Computed values

With r²SCAN+U+rVV10, we obtain for Cl4InMnRb (space group P2_1/m, #11) an effective mass mn* for electrons 6° away from the a axis of 0.74 m_0, an electron effective mass along the b axis of 1.7 m_0 and an effective mass of electrons at an angle of 6° to the normal of the ab plane of 2.9 m_0.

Calculations on AlCo2U2 (space group P4/mbm, #127) with r2SCAN yield a ρλ along the worst axis of 25.1 ×10⁻¹⁶ Ω m² and a spin polarization of the current of -69 %.

Calculations on Ca5Pt (space group C2/m) with r2SCAN yield a total spin magnetization with SOC of 0.01 μB per formula unit.

Calculations on AgInPd3Sr (space group P-6m2, #187) with r2SCAN yield a number of electrons in occupied 4d states per Pd atom of 9.5, a centroid of the occupied Pd 4d PDOS (EF = 0) of -2.60 eV, a number of electrons in occupied 4d states per Ag atom of 9.8, a centroid of the occupied Ag 4d PDOS (EF = 0) of -4.89 eV, a number of electrons in occupied 5s states per In atom of 1.3 and a centroid of the occupied In 5s PDOS (EF = 0) of -5.91 eV.

Calculations on InOSr3 (space group P6_3/mmc, #194) with r²SCAN+rVV10 yield a formation energy from the elements of -1.47 eV/atom.

Calculations on Ca2P3PdZn2 (space group P6_3/mmc, #194) with r2SCAN yield a real dielectric function ε1(633 nm) of 11 and a dielectric loss factor ε″ at 633 nm wavelength of 5.1.

With HSE06, we obtain for Cl9Mn2PdTl3 (space group P-3m1, #164) a calculated bandgap of 2.27 eV.

Calculations on CsNa2MnO4 (space group I-42m) with r²SCAN+U yield an average QTAIM charge of Cs of 0.83 e, an average QTAIM charge of Na of 0.89 e, an average QTAIM charge of Mn of 1.96 e and an average QTAIM charge of O of -1.14 e.